Computed values

compound  case  theory  remark  result
amorphous Nb0.5Ti0.5O1.37N0.59 gate dielectric on GaN  -  r²SCAN with hybrid band edges  a learned potential made the glass; this method failed a lab check: barrier for electrons  electron barrier height 0.071 eV
germanium substituting for silicon at the Al(001)/Si(001) interface  1.69×10¹⁴ per cm²  r2SCAN  an idealized interface; this method failed its lab check  n-type Schottky barrier height 0.62 eV; φB,p 0.16 eV
P63/mmc Pt2Si3(0001) on Fm-3m HgF2(111)  -  r²SCAN+rVV10 with HSE06 band edges  this method failed a lab check: a barrier's change between two metals on one substrate  Schottky barrier height for electrons -0.38 eV; Schottky barrier height for holes 2.86 eV
single-layer arsenene on an Os(0001) electrode  -  r²SCAN+rVV10 with HSE06 band edges  this method failed a lab check: a barrier's change between two contacts, against spectra  Schottky barrier height for electrons 0.879 eV; Schottky barrier height for holes 1.225 eV
Cr/AlGaAs2(110) stack  -  r²SCAN with HSE06 band edges  this method failed a lab check: a barrier's change between two contacts on one III–V crystal; this method failed a lab check: a barrier's change between two nitrides or other such compounds on Si or Ge  Schottky barrier height for electrons 0.52 eV; Schottky barrier height for holes 1.22 eV
cubic Ta3Al2C(100) contact to tetragonal Zr3GeO8(001)  -  r²SCAN+rVV10 with HSE06 band edges  this method failed a lab check: a barrier's change between two metals on one substrate  Schottky barrier height for electrons 1.21 eV; Schottky barrier height for holes 4.51 eV
Hf3Si2/Si(111) stack, with B segregation  -  r²SCAN with HSE06 band edges  this method failed its lab check  Schottky barrier height for electrons 0.40 eV; Schottky barrier height for holes 0.72 eV
amorphous Si0.9Lu0.1O1.95 gate dielectric on GaN  -  r²SCAN with hybrid band edges  a learned potential made the glass; this method failed a lab check: barrier for electrons  electron barrier height 3.811 eV